{"formula": "hydroxylated (-111) surface of monoclinic ZrO2 with 4.5 bridging OH groups per nm²", "case": "C atom (bonded to 3 H and C) of intact adsorbed EtSH, coverage 0.75 per nm²", "xc": "r2SCAN on r2SCAN+rVV10 geometries", "remark": "at best metastable, as a reacted form is lower", "ground-state partial charge on C from Bader analysis [e]": 0.00, "Bader charge on C in the core-hole state, including the charge of the hole [e]": -1.09, "Bader electron gain ΔN of the adsorbate in response to core ionization (overestimates the transferred charge)": 0.10}
{"formula": "bare TiN(100) surface", "case": "C atom (in C5H9O2; bonded to 4 C) of reacted tBuCOOH (split into C5H9O2 (on Ti) and H (on Ti)), coverage 0.86 per nm²", "xc": "r2SCAN on r2SCAN+rVV10 geometries", "remark": "other products may be lower; the hole is probably overscreened in this small cell; a charge-transfer final state, so the main line may lie higher", "Bader charge on C in the core-hole state, including the charge of the hole [e]": -0.98, "Bader electron gain ΔN of the adsorbate in response to core ionization (overestimates the transferred charge)": 0.41}
{"formula": "amorphous Si3N4 slab terminated by NH2 (4.3 nm⁻²) and NH (4.3 nm⁻²)", "case": "C atom (in C6H10; bonded to 3 H and C; one of 2 alike) of reacted 3-hexyne (inserted into a surface Si-N bond), coverage 0.86 per nm²", "xc": "r2SCAN on r2SCAN+rVV10 geometries", "remark": "one small patch, and a learned potential made the glass; the surface is metastable, as it has a lower form; other products may be lower", "ground-state partial charge on C from Bader analysis [e]": -0.02, "Bader charge on C in the core-hole state, including the charge of the hole [e]": -1.09, "Bader electron gain ΔN of the adsorbate in response to core ionization (overestimates the transferred charge)": 0.15, "spread of initial-state C 1s binding-energy shifts over like sites (maximum minus minimum) [eV]": 0.23}
{"formula": "bare (0001) surface of α-Al2O3", "case": "C atom (bonded to 2 O, and to O of the surface) of intact adsorbed CO2, coverage 0.73 per nm²", "xc": "r2SCAN on r2SCAN+rVV10 geometries", "ground-state partial charge on C from Bader analysis [e]": 2.28}
{"formula": "bare (-111) surface of monoclinic HfO2", "case": "C atom (bonded to O and 2 C, and to O of the surface) of intact adsorbed hexafluoroacetylacetone (enol), coverage 0.76 per nm²", "xc": "r2SCAN on r2SCAN+rVV10 geometries", "remark": "at best metastable, as a reacted form is lower", "ground-state partial charge on C from Bader analysis [e]": 1.10, "Bader charge on C in the core-hole state, including the charge of the hole [e]": -0.01, "Bader electron gain ΔN of the adsorbate in response to core ionization (overestimates the transferred charge)": 0.66}
{"formula": "gaseous (di-sec-butylamino)silane (SiH3(NsBu2))", "case": "C atom (bonded to 3 H and C; C-C 1.53 Å; one of 2 alike), isolated molecule", "xc": "r2SCAN on r2SCAN+rVV10 geometries", "ground-state partial charge on C from Bader analysis [e]": 0.01, "Bader charge on C in the core-hole state, including the charge of the hole [e]": -1.09, "spread of initial-state C 1s binding-energy shifts over like sites (maximum minus minimum) [eV]": 0.11}
{"formula": "non-crystalline SiO2 carrying 4.1 OH per nm² of surface", "case": "C atom (in a molecule with no bond to the surface; bonded to 4 C) of intact adsorbed dicobalt hexacarbonyl tert-butylacetylene, coverage 0.69 per nm²", "xc": "r2SCAN on r2SCAN+rVV10 geometries", "remark": "one small patch, and a learned potential made the glass; the surface is metastable, as it has a lower form", "ground-state partial charge on C from Bader analysis [e]": 0.14, "Bader charge on C in the core-hole state, including the charge of the hole [e]": -1.00, "Bader electron gain ΔN of the adsorbate in response to core ionization (overestimates the transferred charge)": 0.05}
{"formula": "2×1-reconstructed Si(100) slab with both atoms of every dimer singly H-terminated", "case": "C atom (in C2H2; bonded to H and C, and to Si of the surface; one of 2 alike) of reacted C2H2 (inserted into a surface Si-Si bond), coverage 0.85 per nm²", "xc": "r2SCAN on r2SCAN+rVV10 geometries", "remark": "other products may be lower", "ground-state partial charge on C from Bader analysis [e]": -0.64}
{"formula": "Ge", "case": "C_Ge–Sn_Ge, at the measured lattice, charge 0, atom: C with 3 Ge at 2.08 Å and 1 Sn at 2.27 Å, part of the defect", "xc": "r²SCAN", "ground-state q_Bader(C) [e]": -1.21}
{"formula": "hydroxylated β-Ga2O3(010), with 5.8 terminal OH and 5.8 bridging OH per nm²", "case": "C atom (in C2H5S; bonded to 3 H and C) of the adsorbed product of the step OH* + EtSH → SEt* + H2O, coverage 0.73 per nm²", "xc": "r2SCAN on r2SCAN+rVV10 geometries", "remark": "the product may have lower forms", "ground-state partial charge on C from Bader analysis [e]": 0.01, "Bader charge on C in the core-hole state, including the charge of the hole [e]": -1.10, "Bader electron gain ΔN of the adsorbate in response to core ionization (overestimates the transferred charge)": 0.13}
{"formula": "4H-SiC", "case": "B_Si–F_C, 4H polytype, charge +2, on the Si site with 4 C at 1.88 to 1.89 Å and the C site with 4 Si at 1.88 to 1.90 Å", "xc": "r²SCAN", "C Bader charge (one atom, 2.1 Å from the defect center) [e]": -2.61, "C Bader charge averaged over 2 atoms located 2.2 Å from the center of the defect [e]": -2.60, "Si Bader charge averaged over 2 atoms located 2.6 Å from the center of the defect [e]": 2.77, "Si Bader charge (one atom, 2.8 Å from the defect center) [e]": 2.66, "C Bader charge (one atom, 3.1 Å from the defect center) [e]": -2.72, "C Bader charge averaged over 4 atoms located 3.2 Å from the center of the defect [e]": -2.72}
{"formula": "clean Ru(0001)", "case": "C atom (bonded to 2 H and C, and to 2 Ru of the surface) of intact adsorbed (2,4-dimethylpentadienyl)(ethylcyclopentadienyl)ruthenium, coverage 0.99 per nm²", "xc": "r2SCAN on r2SCAN+rVV10 geometries", "remark": "partly dissociated, with a bond stretched by over 18%", "ground-state partial charge on C from Bader analysis [e]": -0.23, "Bader charge on C in the core-hole state, including the charge of the hole [e]": -1.06, "Bader electron gain ΔN of the adsorbate in response to core ionization (overestimates the transferred charge)": 0.82}
{"formula": "bare W(110)", "case": "C atom (in C8H10O2Ru; bonded to 3 C and Ru; one of 2 alike) of reacted tricarbonyl(2,3-dimethylbutadiene)ruthenium (split into C8H10O2Ru (on W) and CO (on W)), coverage 0.88 per nm²", "xc": "r2SCAN on r2SCAN+rVV10 geometries", "remark": "other products may be lower; a charge-transfer final state, so the main line may lie higher", "Bader charge on C in the core-hole state, including the charge of the hole [e]": -1.22, "Bader electron gain ΔN of the adsorbate in response to core ionization (overestimates the transferred charge)": 0.85}
{"formula": "clean Rh(111)", "case": "C atom (in C2H5S; bonded to 2 H, C and S) of reacted EtSH (split into C2H5S (on Rh) and H (on Rh)), coverage 1.01 per nm²", "xc": "r2SCAN on r2SCAN+rVV10 geometries", "remark": "other products may be lower", "ground-state partial charge on C from Bader analysis [e]": -0.10, "Bader charge on C in the core-hole state, including the charge of the hole [e]": -1.06, "Bader electron gain ΔN of the adsorbate in response to core ionization (overestimates the transferred charge)": 0.70}
{"formula": "bare CoSi2(111), ending in a Si-Co-Si trilayer", "case": "C atom (bonded to H, N and C) of intact adsorbed pyrrole, coverage 0.91 per nm²", "xc": "r2SCAN on r2SCAN+rVV10 geometries", "ground-state partial charge on C from Bader analysis [e]": 0.44, "Bader charge on C in the core-hole state, including the charge of the hole [e]": -0.74, "Bader electron gain ΔN of the adsorbate in response to core ionization (overestimates the transferred charge)": 0.80}
{"formula": "wurtzite AlN", "sg": "P63mc", "case": "C on N's site next to Ge on Al's site, charge 0, atom: C with 1 Ge at 1.85 Å and 3 Al at 1.92 to 1.94 Å, part of the defect", "xc": "r²SCAN", "ground-state q_Bader(C) [e]": -2.50}